Simulation summary

| Crystal | Symmetry | Functional | Result |
|---|---|---|---|
| SnY3N | Pm-3m | r²SCAN | Y 4d PDOS per atom integrated over occupied states 2.0; Y 4d-band center vs. EF (occupied states) -2.61 eV; Sn 5s PDOS per atom integrated over occupied states 1.3; Sn 5s-band center vs. EF (occupied states) -8.16 eV; Sn 5p PDOS per atom integrated over occupied states 3.1; Sn 5p-band center vs. EF (occupied states) -2.82 eV |
| GaZn2PtLa | Imm2 | r²SCAN | La 5d PDOS per atom integrated over occupied states 2.3; La 5d-band center vs. EF (occupied states) -2.48 eV; La 4f PDOS per atom integrated over occupied states 0.2; La 4f-band center vs. EF (occupied states) -1.74 eV; Pt 5d PDOS per atom integrated over occupied states 9.1; Pt 5d-band center vs. EF (occupied states) -3.42 eV |
| HgKICl2 | P2_1/m | r2SCAN+rVV10 | Cl 3p PDOS per atom integrated over occupied states 5.7; VBM-referenced center of mass of the occupied Cl 3p partial DOS -1.57 eV |
| Nb2RuTe4 | C2/m | r²SCAN | Te 5p PDOS per atom integrated over occupied states 4.1; Te 5p-band center vs. EF (occupied states) -3.80 eV |
| PbUO8Se2 | Pmc2_1 | r²SCAN | Pb 6s PDOS per atom integrated over occupied states 1.9; VBM-referenced center of mass of the occupied Pb 6s partial DOS -4.90 eV; Pb 6p PDOS per atom integrated over occupied states 0.8; VBM-referenced center of mass of the occupied Pb 6p partial DOS -3.01 eV; U 6d PDOS per atom integrated over occupied states 1.7; VBM-referenced center of mass of the occupied U 6d partial DOS -3.69 eV |
| GaPtMn | P-62m | r²SCAN | Ga 4p PDOS per atom integrated over occupied states 2.5; Ga 4p-band center vs. EF (occupied states) -3.92 eV |
| RuCaSb | P4/nmm | r²SCAN | Ru 4d PDOS per atom integrated over occupied states 7.8; Ru 4d-band center vs. EF (occupied states) -2.22 eV; Sb 5s PDOS per atom integrated over occupied states 1.6; Sb 5s-band center vs. EF (occupied states) -10.27 eV; Sb 5p PDOS per atom integrated over occupied states 3.9; Sb 5p-band center vs. EF (occupied states) -3.73 eV |
| Zn5Ca2Si3 | P-4m2 | r²SCAN | Zn 3d PDOS per atom integrated over occupied states 10; Zn 3d-band center vs. EF (occupied states) -7.55 eV; Si 3p PDOS per atom integrated over occupied states 3.4; Si 3p-band center vs. EF (occupied states) -4.01 eV |
| Co2CeGe2 | I4/mmm | r²SCAN | Ge 4s PDOS per atom integrated over occupied states 1.4; Ge 4s-band center vs. EF (occupied states) -9.08 eV; Ge 4p PDOS per atom integrated over occupied states 3.0; Ge 4p-band center vs. EF (occupied states) -3.19 eV |
| Rb2SiSeS2 | C2/m | r2SCAN+rVV10 | Rb 4p PDOS per atom integrated over occupied states 6.0; VBM-referenced center of mass of the occupied Rb 4p partial DOS -10.22 eV; Si 3p PDOS per atom integrated over occupied states 2.2; Se 4p PDOS per atom integrated over occupied states 4.9; VBM-referenced center of mass of the occupied Se 4p partial DOS -1.09 eV; S 3p PDOS per atom integrated over occupied states 4.9 |
| Pt6PdRh | P4/mmm | r²SCAN | Rh 4d PDOS per atom integrated over occupied states 8.1; Rh 4d-band center vs. EF (occupied states) -2.81 eV; Pd 4d PDOS per atom integrated over occupied states 9.2; Pd 4d-band center vs. EF (occupied states) -2.82 eV; Pt 5d PDOS per atom integrated over occupied states 8.9; Pt 5d-band center vs. EF (occupied states) -3.45 eV |
| Sn2La4As | I-42d | r²SCAN | La 5d PDOS per atom integrated over occupied states 2.0; La 5d-band center vs. EF (occupied states) -1.99 eV; La 4f PDOS per atom integrated over occupied states 0.1; La 4f-band center vs. EF (occupied states) -1.47 eV; Sn 5s PDOS per atom integrated over occupied states 1.3; Sn 5s-band center vs. EF (occupied states) -7.00 eV |
| Pt2TiHfCa | I-4m2 | r²SCAN | Hf 5d PDOS per atom integrated over occupied states 3.2; Hf 5d-band center vs. EF (occupied states) -2.82 eV; Ti 3d PDOS per atom integrated over occupied states 2.9; Ti 3d-band center vs. EF (occupied states) -2.14 eV; Pt 5d PDOS per atom integrated over occupied states 8.9; Pt 5d-band center vs. EF (occupied states) -4.40 eV |
| Al2GaPtSc3Ge2 | Amm2 | r²SCAN | Ga 4p PDOS per atom integrated over occupied states 2.4; Ga 4p-band center vs. EF (occupied states) -4.26 eV; Al 3p PDOS per atom integrated over occupied states 2.3; Al 3p-band center vs. EF (occupied states) -4.46 eV; Ge 4s PDOS per atom integrated over occupied states 1.3; Ge 4s-band center vs. EF (occupied states) -9.63 eV |
| CsAsBrF3 | P-1 | r²SCAN | Cs 5p PDOS per atom integrated over occupied states 6.0; VBM-referenced center of mass of the occupied Cs 5p partial DOS -6.46 eV; As 4s PDOS per atom integrated over occupied states 1.6; VBM-referenced center of mass of the occupied As 4s partial DOS -7.72 eV; As 4p PDOS per atom integrated over occupied states 1.4; VBM-referenced center of mass of the occupied As 4p partial DOS -4.77 eV |
| BiLaO3 | Pnma | r²SCAN | La 5d PDOS per atom integrated over occupied states 1.1; VBM-referenced center of mass of the occupied La 5d partial DOS -3.04 eV; La 4f PDOS per atom integrated over occupied states 0.2; VBM-referenced center of mass of the occupied La 4f partial DOS -1.98 eV; Bi 6s PDOS per atom integrated over occupied states 1.7; VBM-referenced center of mass of the occupied Bi 6s partial DOS -8.38 eV |
| La6PdTe2 | P-62m | r2SCAN+rVV10 | Te 5s PDOS per atom integrated over occupied states 1.6; Te 5s-band center vs. EF (occupied states) -12.08 eV; Te 5p PDOS per atom integrated over occupied states 4.2; Te 5p-band center vs. EF (occupied states) -3.96 eV |
| La6NiAg | I4/mmm | r²SCAN | Ag 4d PDOS per atom integrated over occupied states 9.7; Ag 4d-band center vs. EF (occupied states) -5.29 eV |
| BaAg2Au | R3m | r²SCAN | Ba 5p PDOS per atom integrated over occupied states 6.0; Ba 5p-band center vs. EF (occupied states) -14.01 eV; Ag 4d PDOS per atom integrated over occupied states 9.9; Ag 4d-band center vs. EF (occupied states) -4.68 eV; Au 5d PDOS per atom integrated over occupied states 9.8; Au 5d-band center vs. EF (occupied states) -4.27 eV |
| Cu4ZnS4 | I-42m | r²SCAN | Cu 3d PDOS per atom integrated over occupied states 9.6; Cu 3d-band center vs. EF (occupied states) -2.36 eV; Zn 3d PDOS per atom integrated over occupied states 10; Zn 3d-band center vs. EF (occupied states) -7.67 eV; S 3p PDOS per atom integrated over occupied states 5.0; S 3p-band center vs. EF (occupied states) -3.74 eV |
| Sr6Au5Sn | Immm | r²SCAN | Au 5d PDOS per atom integrated over occupied states 9.9; Au 5d-band center vs. EF (occupied states) -4.46 eV; Sn 5s PDOS per atom integrated over occupied states 1.7; Sn 5s-band center vs. EF (occupied states) -6.87 eV; Sn 5p PDOS per atom integrated over occupied states 4.1; Sn 5p-band center vs. EF (occupied states) -1.22 eV |
| FeCoIr6 | P4/mmm | r²SCAN | Fe 3d PDOS per atom integrated over occupied states 6.5; Fe 3d-band center vs. EF (occupied states) -3.65 eV; Co 3d PDOS per atom integrated over occupied states 7.6; Co 3d-band center vs. EF (occupied states) -2.93 eV; Ir 5d PDOS per atom integrated over occupied states 7.9; Ir 5d-band center vs. EF (occupied states) -3.58 eV |
| Ru5Zr2GeB2 | P4/mbm | r²SCAN | Ge 4p PDOS per atom integrated over occupied states 2.8; Ge 4p-band center vs. EF (occupied states) -3.98 eV; B 2p PDOS per atom integrated over occupied states 2.4; B 2p-band center vs. EF (occupied states) -4.09 eV |
| InNb4C2O | P-6m2 | r²SCAN | C 2p PDOS per atom integrated over occupied states 3.2; C 2p-band center vs. EF (occupied states) -5.10 eV; O 2p PDOS per atom integrated over occupied states 4.9; O 2p-band center vs. EF (occupied states) -6.71 eV |
| Sn3GaHf5 | P6_3/mcm | r²SCAN | Sn 5s PDOS per atom integrated over occupied states 1.2; Sn 5s-band center vs. EF (occupied states) -8.00 eV; Sn 5p PDOS per atom integrated over occupied states 2.9; Sn 5p-band center vs. EF (occupied states) -2.95 eV |
| GaFe4Mn | P-1 | r²SCAN | Mn 3d PDOS per atom integrated over occupied states 5.7; Mn 3d-band center vs. EF (occupied states) -2.39 eV; Fe 3d PDOS per atom integrated over occupied states 6.8; Fe 3d-band center vs. EF (occupied states) -2.52 eV; Ga 4s PDOS per atom integrated over occupied states 1.3; Ga 4s-band center vs. EF (occupied states) -7.50 eV |
| ScHf5Zr2 | Fmm2 | r²SCAN | Sc 3d PDOS per atom integrated over occupied states 1.8; Sc 3d-band center vs. EF (occupied states) -1.34 eV; Hf 5d PDOS per atom integrated over occupied states 3.0; Hf 5d-band center vs. EF (occupied states) -1.53 eV; Zr 4d PDOS per atom integrated over occupied states 3.1; Zr 4d-band center vs. EF (occupied states) -1.56 eV |
| BaP2TeO8 | R32 | r²SCAN | Te 5p PDOS per atom integrated over occupied states 1.6; VBM-referenced center of mass of the occupied Te 5p partial DOS -6.39 eV; O 2p PDOS per atom integrated over occupied states 5.0; VBM-referenced center of mass of the occupied O 2p partial DOS -3.19 eV |
| SbAs2 | C2/m | r2SCAN+rVV10 | As 4p PDOS per atom integrated over occupied states 3.2; As 4p-band center vs. EF (occupied states) -3.26 eV |
| Fr2PoBr2Cl4 | I4/mmm | r2SCAN+rVV10 | Po 6p PDOS per atom integrated over occupied states 2.5; Br 4p PDOS per atom integrated over occupied states 5.5; VBM-referenced center of mass of the occupied Br 4p partial DOS -1.13 eV; Cl 3p PDOS per atom integrated over occupied states 5.5; VBM-referenced center of mass of the occupied Cl 3p partial DOS -1.72 eV |
| Tl3UPu3Te8 | R-3m | r2SCAN+rVV10 | Tl 6s PDOS per atom integrated over occupied states 1.9; Tl 6s-band center vs. EF (occupied states) -4.95 eV; Tl 6p PDOS per atom integrated over occupied states 1.0; U 6d PDOS per atom integrated over occupied states 2.4; U 5f PDOS per atom integrated over occupied states 2.9; U 5f-band center vs. EF (occupied states) -0.82 eV |
| AlGaMo | P-1 | r²SCAN | Mo 4d PDOS per atom integrated over occupied states 5.5; Mo 4d-band center vs. EF (occupied states) -2.15 eV; Ga 4s PDOS per atom integrated over occupied states 1.0; Ga 4s-band center vs. EF (occupied states) -6.84 eV; Ga 4p PDOS per atom integrated over occupied states 2.1; Ga 4p-band center vs. EF (occupied states) -3.75 eV |